Calculated properties

Formula  Space group  System  Functional  Remark  Result
bare Ru(0001)  -  HfCl4 adsorbed on a full inhibitor layer of acetic acid (bound by AcOH → C2H3O2* + ½ H2; 7.6 per nm²), less one molecule per cell,, 1.57 nm² cell, gas at 10 Pa  transition-state theory on optB88-vdW//r²SCAN+rVV10  not checked against measurements; the inhibitors move aside, over an unknown barrier; with estimated vibrations  log10 of the equilibrium fractional coverage of the molecular (non-dissociated) precursor state at 250 °C, ignoring its reactions -3.6
reaction SO2F(g) → SO2(g) + F(g)  -  -  CCSD(T)//ωB97X-D3(BJ)  not checked against measurements  bond cleavage energy at 0 K 1.70 eV
amorphous In2O3 (a-In2O3)  -  O atom (bonded to 4 In; 3.01 Å from the defect) at interstitial H (charge +1; as a hydroxyl; nearest metals In at 2.6 Å, In at 2.6 Å, In at 2.7 Å, In at 3.1 Å and In at 3.3 Å)  LAK on r²SCAN geometries  such values missed their lab check; a learned potential made the glass  ¹⁷O QCC (C_Q) -3.02 MHz
bare Mo(110) surface  -  reaction [C6H5N]H* + ZnEt2 → [C6H5N]ZnEt* + C2H6 (ZnEt2 = diethylzinc) at a full inhibitor layer of aniline (bound by aniline → C6H6N* + ½ H2; 2.6 per nm²), surface cell area 1.54 nm²  r²SCAN+rVV10  not checked against measurements  TS energy relative to separated reactants 0.76 eV; reaction barrier from the adsorbed state 1.41 eV; energy of the adsorbed products relative to the separated reactants -1.26 eV; overall energy change of reaction from isolated reactants to isolated products -0.98 eV
InP  F-43m  intrinsic stacking fault on (111), under 2% compressive biaxial strain in the plane  PBEsol on r²SCAN geometries  not checked against measurements  fault energy per unit area 12.7 mJ/m²
Si(111) terminated with one H per outermost Si atom  -  etch step (*Si)SiF3 + HF(g) + H2O(g) → *SiH + H2O(g) + SiF4(g) (HF breaking the last Si-Si back bond, with H2O as the proton's relay; once the site has reacted with 2 HF), 1.15 nm² supercell  HSE06-D3(BJ)//r²SCAN+rVV10  not checked against measurements; a better way to the gas may need less; the product probably lies well above its usual form  total desorption energy of both gaseous products 0.54 eV
tetragonal P42/nmc ZrO2 with Ti substituting 6.25% of the cations  -  +1% biaxial strain relative to the polar phase's (111) plane, lowest-energy orientation for this phase, one Zr30Ti2O64 SQS cell  PBEsol  the same calculation in r2SCAN+rVV10 missed its lab check; the tetragonal cell is distorted, and is tetragonal only on average  direction-averaged clamped-strain static permittivity 50.6; static κ normal to the film at fixed strain, fourfold axis about 55° off the film normal 40.1; ε_min^S (static, smallest principal value) 20.1; intermediate principal clamped static permittivity ε^S 50.6; largest principal static dielectric constant at fixed strain 81.1
amorphous InGaZnO4 (cooled at 3 K/ps)  -  In atom (bonded to 5 O; to 6 O without the defect; 3.98 Å from the defect) at an O vacancy holding one H (charge +1; as H on metal; the missing O was bonded to 2 Ga and 1 Zn; nearest metals Ga at 1.8 Å, Ga at 2.0 Å, Zn at 2.7 Å, Zn at 2.9 Å and Zn at 3.2 Å)  r2SCAN  not checked against measurements; a learned potential made the glass; without the cell's charged background, about 0.2 eV higher per unit of positive charge; with the core hole its sign may differ  initial-state contribution to the In 1s binding energy shift from the average over In atoms in the defect-free film 0.07 eV; In 1s BE shift (initial state only, same atom, defective minus pristine) 0.56 eV
gaseous TiF2(NMe2)2  -  name: bis(dimethylamido)difluorotitanium  PBE0-D3(BJ)//ωB97X-D3(BJ)  not checked against measurements  first vertical ionization energy 8.32 eV; adiabatic ionization energy 7.50 eV; EA_ad 0.74 eV; vertical detachment energy of the anion 1.33 eV
CH3CH(C)NCHCNC(CH2)CH2* → CH3CH(C)NCHCNC(CH)CH2* + H* on Ni(111)  -  -  r²SCAN+rVV10//rev-vdW-DF2  not checked against measurements  reaction energy E_rxn, non-interacting separate adsorbates 0.61 eV
CH3CHCH3 adsorbed on Mo/Si-terminated tetragonal MoSi2(110)  -  -  RPBE//rev-vdW-DF2  the same calculation in rev-vdW-DF2 missed its lab check  ΔE_form (ref. CH4(g) and H2(g)) 2.60 eV
gas-phase dissociative electron attachment e⁻ + Mo(NtBu)F2 → Mo(NtBu)F + F⁻  -  -  r²SCAN-D4//ωB97X-D3(BJ)  not checked against measurements  0 K thermochemical threshold energy 2.10 eV
pristine W(110)  -  ordered monolayer of the phosphonic acid C8H19O3P (R-PO(OH)2 → RPO3* + H2, R = octyl), surface density 3.54 molecules per nm², 1 in each cell  r²SCAN+rVV10 on rev-vdW-DF2 geometries  not checked against measurements  energy change per molecule on reaction of the gas with the uncoated surface (negative if energy is released) -4.08 eV; bare-substrate work function 5.02 eV
Ne/1H-MoS2 (one Ne atom, free-standing monolayer, one top-side V_S)  -  TS geometry for crossing the membrane  r²SCAN+rVV10  -  largest harmonic wavenumber from the guest-only partial Hessian (sheet frozen) 508 cm^-1; frozen-sheet ν̃_harm of the 2nd highest guest mode 499 cm^-1
amorphous HfO2 with a surface OH density of 6.7 nm⁻²  -  Hf atom (in Cl3Hf; bonded to 3 Cl, and to 2 O of the surface) of the adsorbed product of the step O-H* + HfCl4 → O-HfCl3* + HCl, at a coverage of 0.84/nm²  r²SCAN+rVV10  one small patch, and a learned potential made the glass; the product may have lower forms  Hf-Cl bond length (min) 2.35 Å; maximum Hf–Cl bond length 2.47 Å; shortest Hf–O bond length to the surface 1.86 Å; d_max(Hf–O) to the surface 2.12 Å; height z (z = 0 at the top heavy atom of the adsorbate-free surface) 0.4 Å
amorphous ternary oxide containing gallium and zinc in a mole ratio of 1 to 5  -  O atom (of a hydroxyl; neighbours Zn at 1.92 Å (which has 4 O), Zn at 2.03 Å (4 O), Zn at 2.14 Å (4 O); H at 0.993 Å; 0.99 Å from the defect) at interstitial H (charge -1; as a hydroxyl; nearest metals Zn at 2.4 Å, Zn at 2.4 Å, Zn at 2.6 Å, Zn at 2.6 Å and Zn at 2.7 Å)  HSE06 ΔSCF on r²SCAN geometries  a learned potential made the glass; metals trap two of the electrons, and in HSE06 such forms are almost never as stable as charge +1; includes a lasting rearrangement of the glass; without the cell's charged background, about 0.2 eV higher per unit of positive charge  EB(O 1s) − ⟨EB(O 1s, defect-free film)⟩ 1.31 eV
4H-SiC  -  pair made of a Cl substitutional on C and a vacant Si site, 4H polytype, charge +1, spin 1, on the hexagonal site of Si and the quasi-cubic site of C, about Cs symmetry, nucleus: Cl with 3 Si at 2.26 to 2.29 Å, part of the defect, 3.05 Å from the atom with the most spin  r²SCAN on HSE06 geometries  -  quadrupolar coupling constant CQ of chlorine-35 20.2 MHz; spin-up minus spin-down electron count in the atom's Voronoi cell 0.021 electrons
elementary step *SiIOC(CH3)(CHC(CH3)(O)) → *SiOC(CH3)(CHC(CH3)(O)) + *I on the Si termination of IrSi(011) (cell axes b < a < c)  -  -  r²SCAN+rVV10//rev-vdW-DF2  not checked against measurements  reaction energy E_rxn, non-interacting separate adsorbates 0.46 eV
gaseous (tert-butyl)tris(dimethylamido)tin (Sn(tBu)(NMe2)3)  -  C atom (bonded to 3 C and Sn), isolated gas-phase molecule  r²SCAN ΔSCF on r²SCAN+rVV10 geometries  -  C 1s CEBE (vs. vacuum, calibrated to one measured line) 290.01 eV; C 1s core-level shift with respect to C bound to 4 H atoms in gaseous CH4 -0.83 eV; initial-state contribution to the carbon 1s chemical shift from carbon with 4 bonded hydrogen neighbours in CH4 vapour 1.24 eV; screening contribution to the C 1s binding energy shift with respect to C bound to 4 H atoms in gaseous CH4 -2.07 eV
alpha-Al2O3  R-3c  As on Al's site, charge -2  r2SCAN  -  O Bader charge averaged over 3 atoms located 2.0 Å from the center of the defect -1.56 e; q_Bader(Al) for one atom 2.7 Å from the defect center 2.47 e; O Bader charge averaged over 6 atoms located 2.8 Å from the center of the defect -1.67 e; Al Bader charge averaged over 5 atoms located 3.0 Å from the center of the defect 2.51 e; q_Bader(Al) for one atom 3.3 Å from the defect center 2.52 e; q_Bader(Al) for one atom 4.1 Å from the defect center 2.50 e
AlN(10-10) fully covered with Al–NH2 and N–H groups (one adsorbate per top-layer Al or N)  -  band of the N-C stretch of CH3 bonded to N (the 3rd highest in wavenumber of 3 such; 2 modes per cell) at the reacting site after the step N-H* + Hf(NEtMe)4 → N-Hf(NEtMe)3* + HNEtMe, 0.9 nm² surface cell  PBEsol  the product may have lower forms  d_avg of the bonds involved in the stretching mode 1.454 Å
conversion of 2 RuH2(PF3)4 and 6 SiH3Cl gas molecules into one formula unit of solid Ru2Si3 plus 8 PF3, 3 SiCl2 and 11 H2 in the gas phase  -  -  CCSD(T) with measured sublimation enthalpies and rev-vdW-DF2's formation energy of the solid  -  reaction enthalpy ΔH at T = 298 K 5.15 eV
amorphous 2:1:1 indium-gallium-zinc oxide  -  O atom (bonded to 2 In and 1 Ga at 1.86 to 2.18 Å), defect-free, melt-quenched sample 6  LAK on r²SCAN geometries  such values missed their lab check; a learned potential made the glass  ¹⁷O QCC (C_Q) 4.55 MHz
Ga-site Mg paired with Ga-site Hf at the (10-10) 180° domain boundary in GaN (wurtzite)  -  zigzag IDB*, q = 0, defect sites (0.333, 0.667, 0) and (-0.333, 0.333, -0.5) in the nonpolar parent cell, 1 defect per 99 Å²  r²SCAN+rVV10  not checked against measurements  absolute energy difference between the two domains 0.022 eV